We ran r²SCAN on HSE06 geometries on a chromium atom occupying an aluminum lattice site in AlN (charge +2, spin 1/2, about Cs symmetry, nucleus: Al with 4 N at 1.87 to 1.98 Å, 3.12 Å from the atom with the most spin) and found that its quadrupole coupling eQVzz/h of ²⁷Al is 8.89 MHz and its net spin on the atom (in its Voronoi cell) is 0.001 electrons.
When a vanadium atom occupying an aluminum lattice site in alpha-Al₂O₃ (No. 167) (charge +1, spin 1/2, about C1 symmetry, nucleus: Al with 6 O at 1.85 to 1.96 Å, 3.28 Å from the atom with the most spin) is calculated with r²SCAN on HSE06 geometries (remark: the sign means little, as η is near 1), the quadrupole coupling eQVzz/h of ²⁷Al is -1.35 MHz.